First-principles data

Ni(UO2)2(PO4)2·12H2O in P-1 / r²SCAN+rVV10 (remark: the magnetic order is undecided) / highest magnetic moment on any atom: 1.70 Bohr magnetons / magnetic polarization J: 0.05 T
LiNi$_{2}$TeO$_{6}$ in R3, No. 146 / r²SCAN / highest magnetic moment on any atom: 1.62 Bohr magnetons / magnetic polarization J: 0.00 T / energy of the lowest non-ferromagnetic order relative to the ferromagnetic state: -4 meV per magnetic atom
TlFeCl3 in Cmmm / r²SCAN+U+rVV10 / highest magnetic moment on any atom: 3.56 Bohr magnetons / magnetic polarization J: 0.00 T / energy of the lowest non-ferromagnetic order relative to the ferromagnetic state: -70 meV per magnetic atom
TlMn$_{2}$F$_{6}$ in Fm$\bar{3}$m, No. 225 / r²SCAN / highest magnetic moment on any atom: 3.85 Bohr magnetons / magnetic polarization J: 0.79 T / magnitude of the spin polarization at the Fermi level: 100 % / energy of the lowest non-ferromagnetic order relative to the ferromagnetic state: 56 meV per magnetic atom
CuSiO$_{2}$F$_{2}$ in Cmcm, No. 63 / r²SCAN / highest magnetic moment on any atom: 0.71 Bohr magnetons / magnetic polarization J: 0.00 T / energy of the lowest non-ferromagnetic order relative to the ferromagnetic state: -15 meV per magnetic atom
BaMnO2 in P21/m / r²SCAN+U / highest magnetic moment on any atom: 3.64 Bohr magnetons / magnetic polarization J: 0.00 T / energy of the lowest non-ferromagnetic order relative to the ferromagnetic state: -206 meV per magnetic atom
TlSr$_{2}$YCu$_{2}$O$_{7}$ in P4/mmm, No. 123 / r²SCAN / highest magnetic moment on any atom: 0.49 Bohr magnetons / magnetic polarization J: 0.00 T / energy of the lowest non-ferromagnetic order relative to the ferromagnetic state: -60 meV per magnetic atom
K$_{2}$PdBr$_{5}$ in P4/mmm, No. 123 / HSEsol / highest magnetic moment on any atom: 0.35 Bohr magnetons / magnetic polarization J: 0.00 T